DFT results

Formula & Symmetry & System & Functional & Remark & Result \\
\hline
GeSi$_3$O$_8$ & P3, #143 & - & DFT (LDA) & - & calculated band gap 4.67 eV \\
rock-salt vanadium monohydride & - & - & DFT-PBEsol & - & average volume per atom 7.4 A^3/atom \\
TiTaSi$_2$ & R$\bar{3}$m, #166 & - & DFT-PBEsol & - & DOS near E$_F$ (about ±0.2 eV) 0.603 states/eV per atom; mean carrier speed at the Fermi energy 4.047 10⁵ m/s \\
In3GaP2As2 & Amm2 & at 2 GPa & DFT-PBEsol & - & calculated band gap 0.20 eV \\
Al2AsSb & R3m & - & PBEsol0 & - & calculated band gap 1.68 eV \\
marcasite-type osmium diphosphide & Pnnm, #58 & +1% [100] uniaxial strain & DFT (r2SCAN) & without LO-TO splitting & highest optical phonon frequency at Γ 535 cm-1 \\
LiGa$_3$ & Pm$\bar{3}$m, #221 & -0.8% (111) biaxial strain & PET-OMAD-S (machine-learned potential) & without LO-TO splitting & highest optical phonon frequency at Γ 331 cm-1 \\
TaScLi$_2$ & Pmm2, #25 & - & DFT-PBEsol & - & average volume per atom 18.6 A^3/atom \\
Sr2TiZrO6 & P4/mcc & - & PBE0 & - & calculated E$_g$^dir 4.891 eV \\
Ti3PtSi4 & Pm & - & DFT-PBEsol & - & average volume per atom 14.5 A^3/atom \\
HAlO$_2$ & - & 2D sheet, in-plane uniaxial ε = +2.4%, ⊥ shortest lattice translation, other dimensions kept constant & DFT-PBEsol & - & conduction band minimum below the vacuum level 1.41 eV \\
Fe$_3$P$_2$O$_{10}$ & C2/m, #12 & +2% [100] uniaxial strain & MACE-MPA-0 (machine-learned potential) & - & average volume per atom 12.0 A^3/atom \\
WTaC$_2$ & P4/mmm, #123 & - & DFT-PBE & - & average volume per atom 10.9 A^3/atom \\
RuTiBa$_2$O$_6$ & Amm2, #38 & - & DFT (r2SCAN) & doubtful: it includes the strain energy of another functional's geometry & formation energy from the elements -2.76 eV atom⁻¹ \\
WSiGe & P3$_2$12, #153 & -1.5% [0001] uniaxial strain & PBE0 & doubtful: the run may have ended in a false, metastable or unconverged electronic or spin state & calculated band gap 0.00 eV \\
NiCoHfY & Pmc2$_1$, #26 & +2.4% [100] uniaxial strain & DFT-PBE & - & DOS near E$_F$ (about ±0.2 eV) 0.743 states/eV per atom; strain-induced change in total energy 1.382 meV/atom; uniaxial stress (tension positive) 1.214 GPa \\